First-principles data

compound & symmetry & system & measured & method & remark & result \\
\hline
PaIr2BeB & I4mm & - & - & r2SCAN & the magnetic order is undecided & magnetic energy difference ΔE = E_other − E_FM (lowest-energy other order) 0.0 meV per magnetic atom \\
La2YPd2 & P4/mbm & - & - & r2SCAN & - & density 7.27 g/cm3; signed distance to the hull of all other phases (positive above) 43 meV/atom; energy of cohesion 4.71 eV atom⁻¹; DOS(E_F) 0.98 per eV per atom \\
garnet-type Pr3Sc2Ga3O12 & - & - & - & r2SCAN & 4f levels left out & computed energy gap 3.84 eV \\
Na2ZnSiSe4 & Pc & - & - & HSE06 & - & computed minimum direct band gap 3.28 eV \\
LiLaSi & P4/nmm & - & - & rev-vdW-DF2 & - & total magnetic moment per atom 0.00 μB per atom \\
YCuTe2 & P3m1 & - & - & HSE06+D3 & - & total magnetic moment per atom 0.00 μB per atom \\
SrPd2As2 & I4/mmm & - & band gap 0 eV (ThCr2Si2 type, collapsed tetragonal, a metal, no gap) & r2SCAN & - & computed energy gap 0.00 eV \\
ScTi2O4 & I4/mmm & - & - & r2SCAN & - & total magnetic moment per atom 0.00 μB per atom \\
PbLaO2I & Cmcm & - & - & HSE06 & - & formation energy from the elements -2.21 eV atom⁻¹ \\
half-Heusler TiPdSn & F-43m & - & - & r²SCAN+rVV10 & - & atomic volume 19.4 Å³ per atom \\
Rb3BAs2 & C2/c & - & - & r²SCAN+rVV10 & - & lowest optical phonon frequency at Γ 45 cm-1; wavenumber of the highest vibrational mode at the Brillouin zone center with TO–LO splitting 1025 cm-1 \\
BaThTe4 & P21 & gap: G0W0, wavelength: 1064, thickness: 500 & - & r²SCAN+rVV10 with independent particles and G0W0's gap & - & high-frequency dielectric constant ε_∞ in the independent-particle approximation 20.22 \\
Cs2LiBiCl6 & Fm-3m & - & - & r²SCAN+rVV10 & - & atomic volume 28.9 Å³ per atom \\
YGeI & P-3m1 & compare: mixture & - & PBE against the same mixture & - & E(compound) − E(competing-phase mixture) in DFT-PBE 59 meV/atom \\
ScAg2 & I4/mmm & - & - & PBEsol & - & electron-phonon resistivity at 300 K 9.3 μΩ-cm \\
AgZn2InTe4 & I-42m & - & - & r²SCAN+rVV10 & - & atomic volume 30.7 Å³ per atom \\